Computed values

Formula & Symmetry & System & Theory & Work function [eV] \\
\hline
Ta2Mn & I4/mmm & (001) slab, 9.7 Å film & PBEsol & 4.40 \\
WSTe & - & Nb(W) (6-fold site) in a sheet, 1 in 12 & HSE06 & 5.09 \\
Y3PdIn2Al3 & P-62m & (10-10) surface, 18.5 Å film & PBEsol & 3.55 \\
MnRuIrGe & F-43m & (110) surface, 6.3 Å film & r2SCAN+rVV10 & 4.71 \\
Mg4ZrAg5 & P4/mmm & (101) slab, 12.4 Å film & GAM & 3.73 \\
Y4PdNi & C2/c & (001) surface, 7.7 Å film & PBEsol & 3.24 \\
Mg2La8In & C2/m & (001) slab, 15.2 Å film & LDA & 3.17 \\
CaLaInGa & F-43m & (110) slab, 10.7 Å film & HSE06 & 3.20 \\